Relaxed structures from a DFT study of interstitial Ar in Al4Sb3As (P-43m)

They can include metastable forms and reference structures, such as a clean host or a free molecule. Learned potentials proposed many of the starting structures, and made any amorphous part.

A periodic cell (Al24ArAs6Sb18), relaxed in r2SCAN+rVV10:
49
Lattice="-6.0351 -6.0351 6.0351 -6.0351 6.0351 6.0351 -6.0351 0 -12.0703" pbc="T T T"
Al -7.513 1.441 -7.492
Sb -9.063 -3.009 -6.131
As -5.994 0.047 -6.079
As -12.067 0 -6.027
Sb -9.061 3.017 -6.05
Al -10.683 -4.646 -4.647
Al -7.423 -1.385 -4.643
Al -4.581 1.442 -4.562
Al -10.636 1.48 -4.598
Sb -12.167 -3.009 -3.027
Ar -9.049 -3.017 -3.025
Sb -3.01 -0.008 -3.013
Sb -9.052 0.098 -3.015
Sb -12.079 3.019 -3.015
Al -13.521 1.441 -1.47
Al -10.683 -1.383 -1.383
Al -4.55 -1.438 -1.414
Al -7.466 1.481 -1.433
Al -10.624 4.554 -1.432
As -6.036 0.001 -0.003
Sb -9.043 3.018 0.02
Sb -9.041 -3.01 0.093
As -12.112 0.049 0.052
Al -13.517 -1.481 1.439
Al -4.593 1.448 1.431
Al -7.462 -1.431 1.477
Al -10.589 1.443 1.463
Al -7.476 4.57 1.473
Sb -12.061 -3.015 3.019
Sb -6.034 -3.022 3.019
Sb -15.087 -0.096 3.021
Sb -9.038 0 3.041
Sb -3.027 0.001 2.995
Sb -11.972 3.029 3.032
Sb -6.035 2.992 3.02
Al -7.483 -4.593 4.576
Al -10.608 -1.458 4.584
Al -4.605 -1.427 4.559
Al -7.474 1.447 4.609
Al -4.591 4.571 4.568
Al -13.45 1.386 4.655
Sb -9.054 -3.034 6.017
As -6.074 5.985 5.992
As -12.026 -0.053 6.086
Sb -9.049 3.002 6.057
Al -7.515 -1.441 7.453
Al -10.617 1.443 7.5
Al -7.492 4.576 7.488
Sb -9.057 -0.01 9.05

A periodic cell (Al24ArAs6Sb18, charge +2), relaxed in r2SCAN+rVV10 with forces of up to 0.15 eV/Å left:
49
Lattice="-6.0351 -6.0351 6.0351 -6.0351 6.0351 6.0351 -6.0351 0 -12.0703" pbc="T T T"
Sb -8.823 -0.062 -8.959
Al -7.24 1.551 -7.516
Al -10.561 4.531 -7.454
Sb -8.625 -2.164 -6.924
Sb -8.915 2.991 -6.098
As -5.825 0.133 -6.029
Al -7.388 -1.241 -4.712
Al -10.457 1.399 -4.686
Al -11.131 -5.267 -3.987
Sb -11.81 3.064 -3.198
Sb -6.131 -3.026 -3.145
Sb -11.883 -2.922 -3.148
Sb -2.992 -0.052 -2.968
Sb -15.093 0.016 -2.984
Sb -8.991 -0.003 -3.025
Al -13.3 1.519 -1.757
Al -4.676 -1.474 -1.499
Al -10.547 -1.416 -1.422
Al -7.45 1.457 -1.435
Al -10.579 4.424 -1.24
As -12.075 0.037 -0.065
Sb -9.011 -2.991 0.006
As -6.035 -0.027 0.016
Sb -9.013 2.871 0.148
Ar -15.119 1.437 0.582
Al -13.452 -1.475 1.441
Al -10.481 -4.529 1.522
Al -7.505 -1.421 1.457
Al -10.635 1.339 1.518
Al -4.643 1.347 1.538
Al -7.469 4.559 1.472
Sb -6.127 -3.068 2.999
Sb -12.02 -3.019 3.047
Sb -9.07 -0.078 3.107
Sb -6.023 2.994 3.07
Sb -15.022 -0.264 3.256
Al -4.982 -1.42 4.648
Al -13.522 1.465 4.587
Al -7.577 1.502 4.593
Al -7.519 -4.613 4.651
Al -10.628 -1.508 4.697
Sb -9.2 2.986 6.03
As -6.094 5.911 6.02
As -12.1 -0.013 6.055
As -6.153 0.119 6.097
Sb -9.067 -3.112 6.164
Al -7.505 4.439 7.395
Al -7.525 -1.447 7.502
Al -10.664 1.395 7.511

A periodic cell (Al24ArAs6Sb18, charge +1, atomic moments summing to 0.5 μB), relaxed in r2SCAN+rVV10 with forces of up to 0.14 eV/Å left:
49
Lattice="-6.0351 -6.0351 6.0351 -6.0351 6.0351 6.0351 -6.0351 0 -12.0703" pbc="T T T"
Al -7.372 1.488 -7.531
Al -10.62 4.54 -7.478
Sb -8.394 -2.307 -6.689
Sb -8.958 3.02 -6.096
As -12.076 0.039 -6.018
As -5.89 0.135 -6.007
Al -10.485 1.419 -4.688
Al -7.327 -1.295 -4.552
Al -11.196 -5.272 -4.014
Sb -11.855 3.065 -3.179
Sb -11.942 -2.96 -3.095
Sb -15.05 -0.002 -2.993
Sb -9.023 0.004 -3.01
Sb -3.009 -0.009 -2.98
Al -13.269 1.497 -1.661
Al -4.607 -1.465 -1.445
Al -10.548 -1.444 -1.4
Al -7.467 1.45 -1.429
Al -10.611 4.481 -1.271
As -12.06 0.003 -0.013
As -6.013 0.002 0.009
Sb -8.972 -2.965 0.054
Sb -9.036 2.916 0.108
Ar -15.456 1.146 0.279
Al -4.589 1.484 1.409
Al -10.515 -4.503 1.502
Al -13.491 -1.468 1.465
Al -7.405 -1.432 1.506
Al -10.609 1.365 1.503
Al -7.502 4.577 1.475
Sb -3.004 0.065 2.991
Sb -12.077 2.987 2.997
Sb -6.032 3.009 3.017
Sb -6.001 -3.066 3.073
Sb -12.045 -3.008 3.051
Sb -9.024 -0.042 3.063
Sb -15.049 -0.172 3.235
Al -7.505 -4.594 4.638
Al -10.627 -1.434 4.621
Al -4.65 -1.364 4.569
Al -13.516 1.476 4.63
Al -7.487 1.462 4.594
Sb -9.05 -2.994 6.042
Sb -9.158 2.919 6.028
As -6.241 5.826 6.05
As -12.105 -0.024 6.058
Al -7.48 -1.441 7.468
Al -10.651 1.368 7.512
Al -7.642 4.427 7.511

A periodic cell (Al24ArAs6Sb18, charge +2), relaxed in r2SCAN+rVV10 with forces of up to 0.11 eV/Å left:
49
Lattice="-6.0351 -6.0351 6.0351 -6.0351 6.0351 6.0351 -6.0351 0 -12.0703" pbc="T T T"
Al -7.559 1.48 -7.461
Sb -9.11 -2.762 -6.33
Sb -9.069 3.079 -5.976
As -6.194 0.061 -5.898
Al -11.19 -3.998 -5.21
Al -4.491 1.381 -4.628
Al -10.627 1.469 -4.582
Al -7.622 -1.468 -4.522
Ar -8.993 -4.682 -3.867
Sb -3.006 -0.097 -3.069
Sb -12.132 -2.973 -2.978
Sb -15.081 0.019 -2.988
Sb -9.113 0.034 -2.963
Sb -12.158 2.966 -3.015
Al -4.594 -1.481 -1.466
Al -16.634 -1.42 -1.455
Al -7.373 1.371 -1.49
Al -10.658 -1.422 -1.409
Al -13.566 1.414 -1.394
Al -11.026 4.601 -1.341
Sb -9.045 -3.055 -0.065
As -0.061 -0.016 -0.067
Sb -8.856 3.073 -0.059
As -5.992 -0.033 -0.009
As -12.135 -0.008 0.101
Al -4.579 1.534 1.337
Al -7.498 -1.453 1.389
Al -10.667 1.516 1.407
Al -1.482 -1.408 1.468
Al -7.32 4.589 1.514
Al -13.403 -1.655 1.583
Sb -9.012 0.098 2.912
Sb -3.029 0.139 2.915
Sb -6.08 -2.987 2.999
Sb -12.134 2.962 3.045
Sb -11.846 -3.131 3.063
Sb -5.959 2.98 3.06
Sb -14.706 -0.863 3.897
Al -4.7 -1.223 4.398
Al -7.541 -4.615 4.503
Al -10.525 -1.359 4.547
Al -7.479 1.475 4.59
Al -13.348 1.305 4.842
Sb -8.998 -2.962 5.963
As -6.058 0.049 6.049
Sb -9.026 3.053 6.023
As -11.83 -0.015 6.205
Al -7.508 -1.397 7.488
Al -10.514 1.551 7.575

A periodic cell (Al24ArAs6Sb18, charge +2), relaxed in r2SCAN+rVV10 with forces of up to 0.23 eV/Å left:
49
Lattice="-6.0351 -6.0351 6.0351 -6.0351 6.0351 6.0351 -6.0351 0 -12.0703" pbc="T T T"
Al -7.497 1.474 -7.463
Al -10.576 -1.27 -7.373
As -6.099 -0.064 -6.057
Sb -9.123 -2.989 -6.003
Sb -9.046 3.038 -6.001
As -12.02 5.965 -5.989
As -12.064 0.067 -5.938
Al -4.776 1.5 -4.71
Al -13.524 -1.391 -4.577
Al -10.652 -4.569 -4.538
Al -7.52 -1.487 -4.542
Al -10.63 1.528 -4.538
Sb -2.881 0.343 -3.155
Sb -6.105 3.027 -3.058
Sb -12.112 -2.983 -2.999
Sb -9.049 0.05 -3.027
Sb -12.116 3.04 -2.995
Al -4.467 -1.495 -1.591
Al -10.742 -1.282 -1.509
Al -13.623 1.519 -1.457
Al -10.663 4.604 -1.465
Al -16.616 -1.448 -1.431
Al -7.481 1.451 -1.434
Al -7.785 -4.442 -1.266
As -5.86 0.026 -0.191
Sb -9.266 -2.769 0.048
As -12.193 0.068 -0.037
Sb -9.191 2.941 -0.017
Al -7.284 -1.405 1.231
Al -13.547 -1.372 1.438
Al -4.594 1.441 1.421
Al -1.489 -1.472 1.452
Al -10.737 1.376 1.461
Al -7.576 4.239 1.536
Sb -8.798 0.056 2.736
Sb -3.002 0.045 3.003
Sb -15.098 0.028 3.074
Sb -12.125 2.947 3.102
Sb -6.008 2.934 3.129
Sb -6.072 -2.757 3.202
Al -9.683 -2.288 3.623
Al -7.318 -4.552 4.738
Al -7.51 1.381 4.665
Ar -10.979 -0.231 5.077
Sb -8.99 -3.049 6.061
Sb -9.137 2.964 6.059
As -12.995 0.434 6.943
Al -10.807 1.607 7.758
Sb -9.12 0.031 9.029

A periodic cell (Al24ArAs6Sb18, charge +1, atomic moments summing to 0.5 μB), relaxed in r2SCAN+rVV10 with forces of up to 0.17 eV/Å left:
49
Lattice="-6.0351 -6.0351 6.0351 -6.0351 6.0351 6.0351 -6.0351 0 -12.0703" pbc="T T T"
Al -7.529 1.434 -7.495
Sb -9.062 -2.882 -6.258
As -6.055 0.014 -6.045
Sb -9.057 3.027 -6.028
Al -11.197 -4.047 -5.163
Al -7.5 -1.454 -4.606
Al -10.618 1.45 -4.582
Al -4.532 1.389 -4.617
Ar -9.327 -4.1 -3.268
Sb -3.013 -0.071 -3.06
Sb -12.297 -2.876 -3.032
Sb -9.057 -0.014 -3.034
Sb -15.09 0.075 -2.967
Sb -5.954 2.936 -3.035
Sb -12.062 3.035 -3.034
Al -10.624 -1.46 -1.472
Al -4.602 -1.455 -1.46
Al -7.481 1.427 -1.462
Al -13.465 1.445 -1.447
Al -10.682 4.52 -1.357
Sb -9.027 -3.058 -0.016
As -12.025 0.012 0.001
As -6.043 -0.011 -0.018
Sb -9.046 2.947 0.061
Al -13.397 -1.527 1.37
Al -7.515 -1.43 1.423
Al -4.609 1.474 1.39
Al -1.476 -1.439 1.456
Al -10.609 1.407 1.516
Al -7.429 4.54 1.461
Sb -3.035 0.067 2.94
Sb -6.084 -2.984 3.006
Sb -9.039 -0.016 3.05
Sb -12.082 2.983 3.033
Sb -6.006 2.991 3.034
Sb -14.464 -0.722 3.617
Al -7.533 -4.615 4.513
Al -4.652 -1.317 4.465
Al -10.6 -1.469 4.589
Al -7.484 1.464 4.591
Al -13.279 1.348 4.812
Sb -9.041 -3.031 6.002
As -6.046 0.039 6.034
Sb -9.049 3.039 6.023
As -6.091 5.988 5.96
As -11.866 -0.053 6.224
Al -7.613 -1.32 7.424
Al -10.553 1.535 7.573
Al -10.592 -1.449 10.59

A periodic cell (Al24ArAs6Sb18, charge +2), relaxed in r2SCAN+rVV10:
49
Lattice="-6.0351 -6.0351 6.0351 -6.0351 6.0351 6.0351 -6.0351 0 -12.0703" pbc="T T T"
Al -7.553 1.482 -7.46
Sb -9.103 -2.738 -6.334
Sb -9.06 3.086 -5.975
As -6.197 0.059 -5.893
Al -11.176 -3.981 -5.214
Al -13.525 -1.406 -4.571
Al -4.493 1.376 -4.623
Al -10.624 1.477 -4.584
Al -7.63 -1.459 -4.512
Sb -3.012 -0.101 -3.064
Sb -6.125 -3.082 -2.992
Sb -12.1 -2.984 -2.97
Sb -15.075 0.015 -2.989
Sb -9.117 0.047 -2.958
Sb -12.157 2.976 -3.02
Al -4.61 -1.486 -1.467
Al -7.38 1.377 -1.479
Al -16.633 -1.412 -1.449
Al -10.651 -1.414 -1.402
Al -13.566 1.425 -1.403
Al -11.024 4.586 -1.322
Sb -9.051 -3.05 -0.051
As -0.062 0.002 -0.071
As -5.997 -0.03 -0.004
Sb -8.862 3.077 -0.042
As -12.136 -0.011 0.098
Al -4.58 1.541 1.336
Al -7.497 -1.451 1.397
Al -10.676 1.51 1.414
Al -1.479 -1.393 1.466
Al -7.318 4.594 1.523
Al -13.382 -1.674 1.592
Ar -15.008 1.183 1.989
Sb -9.014 0.101 2.918
Sb -3.027 0.151 2.913
Sb -6.076 -2.987 3.003
Sb -11.835 -3.138 3.081
Sb -5.958 2.983 3.068
Sb -14.711 -0.871 3.903
Al -4.702 -1.209 4.395
Al -7.551 -4.61 4.502
Al -10.529 -1.348 4.558
Al -7.484 1.48 4.596
Al -13.379 1.307 4.833
Sb -8.997 -2.951 5.969
Sb -9.027 3.063 6.026
As -6.057 0.054 6.053
As -11.847 0 6.202
Al -10.512 1.55 7.573

A periodic cell (Al24ArAs6Sb18, charge +2), relaxed in r2SCAN+rVV10:
49
Lattice="-6.0351 -6.0351 6.0351 -6.0351 6.0351 6.0351 -6.0351 0 -12.0703" pbc="T T T"
Al -6.891 -0.776 -10.075
Sb -8.958 0.318 -8.8
Al -10.484 -1.487 -7.561
Al -7.329 1.652 -7.26
As -11.926 -5.922 -6.088
Sb -8.96 -2.982 -6.081
As -11.884 -0.136 -5.994
As -5.945 0.024 -5.994
Sb -9.022 3.14 -5.931
Al -10.509 -4.491 -4.604
Al -13.475 -1.46 -4.576
Al -7.521 -1.339 -4.647
Al -10.545 1.471 -4.596
Al -4.533 1.446 -4.513
Sb -6.253 -3.058 -3.14
Sb -12.01 -2.998 -3.014
Sb -9.039 0.025 -2.988
Sb -2.969 -0.028 -2.954
Sb -12.053 3.005 -3.042
Sb -6.062 2.988 -3.016
Al -4.697 -1.564 -1.691
Al -16.578 -1.442 -1.471
Al -13.523 1.444 -1.48
Al -7.553 -4.55 -1.362
Al -10.595 -1.436 -1.44
Al -7.443 1.417 -1.414
Al -10.595 4.551 -1.421
As -12.119 -0.035 -0.054
As -5.916 -0.042 -0.024
Sb -9.088 2.928 0.017
Sb -9.054 -2.924 0.114
Ar -3.049 -1.816 0.993
Al -10.766 1.444 1.373
Al -4.442 1.465 1.386
Al -13.506 -1.359 1.541
Al -7.388 -1.371 1.473
Al -7.591 4.477 1.486
Sb -5.915 -3.032 2.897
Sb -5.922 3.017 2.938
Sb -9.219 0.044 3.058
Sb -15.117 0.05 3.083
Al -7.394 -4.538 4.542
Al -10.704 -1.521 4.62
Al -7.047 1.317 4.566
Sb -9.392 2.145 5.13
Sb -8.963 -2.98 5.972
As -12.257 -0.164 6.019
Al -10.718 1.214 7.314
Sb -9.04 0.025 8.978

A periodic cell (Al24ArAs6Sb18, charge +2), relaxed in r2SCAN+rVV10 with forces of up to 0.12 eV/Å left:
49
Lattice="-6.0351 -6.0351 6.0351 -6.0351 6.0351 6.0351 -6.0351 0 -12.0703" pbc="T T T"
Al -7.56 1.472 -7.463
Sb -9.104 -2.783 -6.316
Sb -9.067 3.074 -5.977
As -6.185 0.055 -5.906
Al -11.209 -3.995 -5.214
Al -4.49 1.381 -4.631
Al -10.626 1.464 -4.582
Al -7.612 -1.468 -4.523
Ar -9.086 -4.552 -3.706
Sb -3 -0.096 -3.076
Sb -12.176 -2.95 -2.988
Sb -15.093 0.029 -2.985
Sb -9.112 0.027 -2.965
Sb -12.152 2.962 -3.01
Al -4.582 -1.481 -1.47
Al -16.633 -1.427 -1.457
Al -7.37 1.367 -1.499
Al -10.661 -1.435 -1.416
Al -13.564 1.408 -1.394
Al -11.004 4.577 -1.327
Sb -9.037 -3.062 -0.066
Sb -8.852 3.072 -0.068
As -5.987 -0.035 -0.016
As -12.128 -0.008 0.095
Al -4.574 1.526 1.336
Al -7.497 -1.45 1.382
Al -10.659 1.508 1.406
Al -1.477 -1.414 1.472
Al -7.317 4.588 1.506
Al -13.414 -1.633 1.572
Sb -9.009 0.093 2.912
Sb -3.029 0.126 2.918
Sb -11.859 -3.124 3.046
Sb -6.083 -2.987 2.993
Sb -12.119 2.961 3.041
Sb -5.957 2.979 3.05
Sb -14.702 -0.85 3.88
Al -4.692 -1.241 4.405
Al -7.533 -4.623 4.501
Al -10.526 -1.37 4.537
Al -7.472 1.472 4.583
Al -13.328 1.3 4.843
Sb -8.998 -2.97 5.955
As -6.054 0.046 6.044
Sb -9.017 3.05 6.02
As -6.092 6.01 5.972
As -11.817 -0.022 6.203
Al -7.533 -1.376 7.476
Al -10.516 1.557 7.569

A periodic cell (Al48ArAs12Sb36), relaxed in r2SCAN+rVV10:
97
Lattice="6.0351 12.0703 6.0351 6.0351 6.0351 -12.0703 -6.0351 12.0703 -6.0351" pbc="T T T"
Al 1.432 16.625 -13.503
As 0.002 12.077 -12.074
Sb 3.024 15.081 -12.063
As -0.001 18.111 -12.074
Sb 3.02 21.132 -11.97
Al 4.549 10.641 -10.638
Al 1.448 13.523 -10.626
Al -1.447 16.666 -10.627
Al 4.585 16.65 -10.61
Al 1.434 19.546 -10.595
Al 4.601 22.716 -10.587
Sb 0.005 9.063 -9.056
Sb 5.929 9.058 -9.056
Sb 0.01 15.099 -9.068
Sb 3.027 18.11 -9.052
Sb 6.022 27.151 -9.053
Sb 3.005 12.085 -9.049
Sb 6.034 15.097 -9.044
Sb 6.048 21.13 -9.046
Sb 3.013 24.155 -9.038
Al 4.549 7.478 -7.468
Al 1.444 10.631 -7.482
Al -1.434 13.513 -7.521
Al 4.575 13.536 -7.486
Al 1.463 16.659 -7.497
Al 7.482 16.664 -7.475
Al 4.596 19.559 -7.485
Al 1.448 22.7 -7.478
Al 7.486 22.703 -7.484
Al 4.579 25.597 -7.473
Al 7.418 10.69 -7.42
Sb -3.022 15.093 -6.141
As 0.049 18.154 -6.083
Sb 3.014 3.028 -6.03
As -0.003 6.042 -6.033
Sb 3.003 9.064 -6.025
As -0.004 12.076 -6.036
As 5.987 12.119 -5.986
Sb 3.022 15.102 -6.037
Sb 9.04 15.093 -6.023
As 6.038 18.114 -6.031
Sb 3.031 21.134 -6.047
Sb 9.043 21.124 -6.047
Al -4.652 13.457 -4.651
Al -1.386 16.724 -4.652
Al 1.444 7.488 -4.587
Al -1.434 10.591 -4.603
Al 4.573 10.624 -4.572
Al 1.475 13.511 -4.601
Al 7.475 13.536 -4.563
Al 4.592 16.665 -4.588
Al 10.604 16.651 -4.577
Al 1.472 19.571 -4.595
Al 7.485 19.561 -4.586
Al 4.596 22.695 -4.596
Sb -3.019 6.044 -3.019
Sb 3.022 6.05 -3.031
Sb 0.007 9.046 -3.011
Sb 6.034 9.066 -3.014
Sb -3.019 11.967 -3.019
Sb 3.019 12.075 -3.007
Ar -3.019 15.091 -3.022
Sb 0.103 15.098 -3.015
Sb 6.023 15.099 -3.004
Sb 3.033 18.12 -3.023
Sb 9.037 18.101 -3.014
Sb 0.013 21.128 -3.03
Sb 3.022 24.137 -3.034
Al 1.433 4.606 -1.486
Al 4.585 7.5 -1.459
Al 4.597 19.561 -1.456
Al 1.459 22.686 -1.466
Al -1.448 7.481 -1.447
Al 1.46 10.615 -1.45
Al -1.386 13.458 -1.386
Al 4.586 13.524 -1.439
Al 1.484 16.681 -1.433
Al 7.474 16.661 -1.439
Al -1.432 19.592 -1.432
As 0 6.035 0
Sb 3.027 9.061 -0.002
As 0.046 12.03 0.046
As 6.039 12.078 0.003
Sb 3.025 15.094 0.013
As 0.001 18.111 0.002
Sb 3.017 21.116 -0.013
Al 1.433 7.518 1.433
Al 4.595 10.628 1.446
Al 7.484 13.526 1.45
Al 1.447 19.559 1.447
Al 1.463 13.523 1.464
Al 4.585 16.668 1.45
Sb 3.018 6.143 3.018
Sb 3.019 12.061 3.018
Sb 6.022 15.09 3.008
Al 4.574 13.521 4.575
As 5.99 12.023 5.99

A periodic cell (Al24ArAs6Sb18), relaxed in r2SCAN+rVV10 with forces of up to 0.13 eV/Å left:
49
Lattice="-6.0351 -6.0351 6.0351 -6.0351 6.0351 6.0351 -6.0351 0 -12.0703" pbc="T T T"
Al -10.522 -1.387 -7.581
Al -7.469 1.441 -7.448
Ar -12.069 -3.01 -6.032
Sb -8.943 -3.012 -6.029
As -6.024 -0.013 -6.035
Sb -9.05 3.015 -6.043
Al -7.436 -1.443 -4.568
Al -4.591 1.442 -4.617
Al -10.624 1.463 -4.604
Al -10.521 -4.643 -4.496
Sb -3.07 -0.081 -3.087
Sb -9.062 -0.012 -3.043
Sb -12.059 3.011 -3.021
Sb -6.033 2.998 -3.047
Sb -12.064 -3.004 -2.922
Sb -15.147 0.071 -2.948
Al -7.492 1.439 -1.487
Al -4.602 -1.468 -1.432
Al -10.605 -1.428 -1.415
Al -13.458 1.447 -1.427
Al -10.627 4.555 -1.426
Sb -9.054 -3.022 -0.009
As -12.041 0.005 0.027
As -6.058 0.001 -0.036
Sb -9.05 2.982 -0.007
Al -13.492 -1.468 1.418
Al -7.497 -1.435 1.399
Al -4.643 1.438 1.424
Al -7.471 4.559 1.406
Al -10.604 1.44 1.475
Sb -6.044 -3.01 2.912
Sb -2.952 0.064 2.939
Sb -9.035 -0.012 3.025
Sb -12.065 3 3.033
Sb -6.044 3.016 3.005
Sb -15.027 -0.083 3.072
Al -7.576 -4.643 4.484
Al -10.66 -1.441 4.554
Al -13.51 1.448 4.601
Al -7.474 1.465 4.587
Al -4.606 4.562 4.596
Sb -9.161 -3.015 6.021
As -12.077 -0.009 6.015
As -6.032 0.05 6.026
Sb -9.051 3.012 6.03
As -6.033 5.994 6.03
Al -10.633 1.44 7.437
Al -7.458 4.559 7.459
Al -7.591 -1.403 7.582

A periodic cell (Al24ArAs6Sb18, charge +2), relaxed in HSE06:
49
Lattice="-6.0351 -6.0351 6.0351 -6.0351 6.0351 6.0351 -6.0351 0 -12.0703" pbc="T T T"
Al -7.561 1.481 -7.464
Sb -9.11 -2.766 -6.32
Sb -9.065 3.075 -5.977
As -6.192 0.057 -5.9
Al -11.181 -3.999 -5.199
Al -4.492 1.384 -4.623
Al -10.625 1.471 -4.581
Al -7.624 -1.47 -4.519
Ar -8.994 -4.704 -3.872
Sb -3.005 -0.096 -3.069
Sb -6.1 -3.069 -2.991
Sb -12.142 -2.963 -2.981
Sb -15.083 0.023 -2.987
Sb -9.11 0.038 -2.965
Sb -12.158 2.969 -3.018
Al -4.593 -1.481 -1.466
Al -16.632 -1.425 -1.454
Al -7.375 1.378 -1.49
Al -10.65 -1.428 -1.414
Al -13.567 1.423 -1.4
Al -11.02 4.591 -1.339
Sb -9.044 -3.052 -0.053
As -0.065 -0.008 -0.073
Sb -8.85 3.074 -0.059
As -5.995 -0.029 -0.008
As -12.132 -0.01 0.094
Al -4.576 1.536 1.341
Al -7.495 -1.455 1.394
Al -10.669 1.515 1.411
Al -1.485 -1.409 1.464
Al -7.324 4.589 1.511
Al -13.404 -1.659 1.582
Sb -9.013 0.095 2.913
Sb -3.029 0.134 2.918
Sb -6.075 -2.987 3
Sb -11.856 -3.127 3.062
Sb -5.962 2.983 3.057
Sb -14.689 -0.878 3.916
Al -4.695 -1.232 4.402
Al -7.547 -4.603 4.498
Al -10.525 -1.365 4.543
Al -7.481 1.478 4.585
Al -13.354 1.315 4.841
Sb -9 -2.959 5.966
As -6.057 0.051 6.046
Sb -9.025 3.054 6.02
As -11.835 -0.013 6.197
Al -7.514 -1.393 7.486
Al -10.516 1.552 7.57

A periodic cell (Al24ArAs6Sb18), relaxed in HSE06:
49
Lattice="-6.0351 -6.0351 6.0351 -6.0351 6.0351 6.0351 -6.0351 0 -12.0703" pbc="T T T"
Al -7.516 1.443 -7.496
Sb -9.063 -3.009 -6.131
As -5.994 0.047 -6.079
Sb -9.061 3.017 -6.05
As -12.067 -0.001 -6.027
Al -10.68 -4.644 -4.644
Al -7.426 -1.388 -4.639
Al -4.578 1.445 -4.559
Al -10.632 1.483 -4.595
Sb -12.167 -3.009 -3.027
Ar -9.049 -3.017 -3.025
Sb -3.01 -0.008 -3.013
Sb -9.052 0.098 -3.015
Sb -12.079 3.019 -3.015
Al -13.524 1.443 -1.474
Al -10.68 -1.386 -1.387
Al -4.546 -1.441 -1.418
Al -7.47 1.483 -1.436
Al -10.62 4.551 -1.436
As -6.036 0.001 -0.003
Sb -9.043 3.018 0.019
Sb -9.041 -3.009 0.093
As -12.112 0.049 0.052
Al -13.52 -1.484 1.443
Al -4.589 1.45 1.435
Al -7.465 -1.434 1.481
Al -10.585 1.446 1.467
Al -7.479 4.567 1.476
Sb -12.061 -3.015 3.019
Sb -6.034 -3.022 3.02
Sb -15.087 -0.095 3.022
Sb -9.038 0.001 3.041
Sb -3.027 0.002 2.995
Sb -11.971 3.029 3.032
Sb -6.034 2.992 3.02
Al -7.486 -4.59 4.573
Al -10.604 -1.462 4.581
Al -4.601 -1.43 4.555
Al -7.477 1.449 4.606
Al -4.588 4.568 4.564
Al -13.453 1.389 4.651
Sb -9.054 -3.033 6.017
As -6.074 5.984 5.992
As -12.026 -0.053 6.086
Sb -9.049 3.002 6.057
Al -7.518 -1.444 7.457
Al -10.614 1.446 7.504
Al -7.495 4.573 7.492
Sb -9.057 -0.01 9.05

A periodic cell (Al24ArAs6Sb18, charge +1, net moment 1 μB), relaxed in HSE06:
49
Lattice="-6.0351 -6.0351 6.0351 -6.0351 6.0351 6.0351 -6.0351 0 -12.0703" pbc="T T T"
Al -7.531 1.434 -7.496
Sb -9.06 -2.88 -6.265
As -6.052 0.007 -6.046
Sb -9.054 3.027 -6.029
Al -11.186 -4.042 -5.158
Al -7.502 -1.458 -4.604
Al -4.533 1.391 -4.614
Al -10.615 1.451 -4.582
Ar -9.313 -4.062 -3.27
Sb -3.016 -0.072 -3.057
Sb -12.294 -2.881 -3.032
Sb -9.057 -0.013 -3.03
Sb -15.095 0.068 -2.974
Sb -5.955 2.935 -3.033
Sb -12.059 3.034 -3.032
Al -10.622 -1.465 -1.471
Al -4.6 -1.456 -1.455
Al -13.47 1.444 -1.456
Al -7.486 1.438 -1.464
Al -10.67 4.505 -1.351
Sb -9.029 -3.056 -0.01
As -12.03 0.009 0.003
As -6.047 -0.006 -0.018
Sb -9.046 2.944 0.066
Al -13.393 -1.539 1.382
Al -7.513 -1.436 1.425
Al -4.606 1.477 1.389
Al -1.474 -1.442 1.456
Al -10.606 1.405 1.519
Al -7.439 4.538 1.46
Sb -3.034 0.063 2.94
Sb -6.084 -2.987 3.009
Sb -12.074 2.987 3.033
Sb -6.012 2.992 3.028
Sb -9.035 -0.022 3.051
Sb -14.46 -0.71 3.623
Al -7.54 -4.607 4.51
Al -4.651 -1.323 4.462
Al -10.603 -1.473 4.583
Al -7.488 1.467 4.59
Al -13.284 1.361 4.809
Sb -9.043 -3.026 6
As -6.047 0.038 6.033
Sb -9.049 3.038 6.027
As -6.09 5.997 5.958
As -11.88 -0.055 6.212
Al -7.61 -1.33 7.425
Al -10.562 1.532 7.567
Al -10.593 -1.456 10.589

A periodic cell (Al24ArAs6Sb18, charge +2), relaxed in DD-RSH-CAM:
49
Lattice="-6.0351 -6.0351 6.0351 -6.0351 6.0351 6.0351 -6.0351 0 -12.0703" pbc="T T T"
Al -7.56 1.48 -7.461
Sb -9.107 -2.765 -6.324
Sb -9.066 3.076 -5.976
As -6.194 0.057 -5.896
Al -11.18 -3.998 -5.201
Al -4.492 1.384 -4.625
Al -10.625 1.47 -4.582
Al -7.625 -1.471 -4.518
Ar -8.993 -4.701 -3.875
Sb -3.006 -0.098 -3.07
Sb -6.102 -3.07 -2.99
Sb -12.139 -2.967 -2.978
Sb -15.082 0.022 -2.988
Sb -9.111 0.039 -2.963
Sb -12.157 2.967 -3.017
Al -4.595 -1.481 -1.466
Al -16.633 -1.424 -1.454
Al -7.375 1.378 -1.49
Al -10.651 -1.427 -1.412
Al -13.566 1.42 -1.397
Al -11.022 4.593 -1.339
Sb -9.045 -3.053 -0.056
As -0.063 -0.01 -0.07
Sb -8.853 3.073 -0.058
As -5.995 -0.03 -0.008
As -12.132 -0.01 0.096
Al -4.577 1.536 1.338
Al -7.496 -1.456 1.393
Al -10.671 1.517 1.409
Al -1.482 -1.409 1.466
Al -7.323 4.588 1.51
Al -13.404 -1.656 1.582
Sb -9.012 0.097 2.91
Sb -3.028 0.137 2.916
Sb -6.077 -2.989 3.002
Sb -11.855 -3.127 3.062
Sb -5.962 2.981 3.058
Sb -14.69 -0.877 3.912
Al -4.696 -1.23 4.401
Al -7.546 -4.608 4.5
Al -10.527 -1.361 4.542
Al -7.481 1.476 4.587
Al -13.354 1.312 4.839
Sb -8.999 -2.958 5.964
As -6.057 0.05 6.048
Sb -9.024 3.054 6.02
As -11.835 -0.011 6.198
Al -7.511 -1.396 7.487
Al -10.515 1.553 7.571
